DFT results

Formula; Case; Functional; Remark; IR intensity per cell with the field normal to the surface [km/mol]
(101) surface of α-cristobalite SiO2 with 4.9 Q³ silanols/nm²; "band of the O-H stretch of weakly hydrogen-bonded OH bonded to La and Si (mixed with the O-H stretch of weakly hydrogen-bonded OH bonded to Si; one mode per cell) at the reacting site after the step La-O-H* + Hf(NMe2)4 → La-O-Hf(NMe2)3* + HNMe2 (earlier: LaCp3 binds at O-H and loses Cp as CpH, then H2O replaces the grafted group's Cp with OH, releasing CpH (twice)), 1.6 nm² supercell"; rev-vdW-DF2; "not checked against measurements; other bonds also changed, which the equation doesn't show; the product may have lower forms"; 0.8
otherwise H-covered Si(110); band of the symmetric Ge-B stretch of BH2 bonded to two Ge (one mode per cell) at the reacting site after the step B2H6(g) → BH3* + BH3(g) (at two bonded surface atoms (bare Ge and bare Ge)), 1.3 nm² cell; r2SCAN+rVV10; "not checked against measurements; the product may have lower forms"; 0.4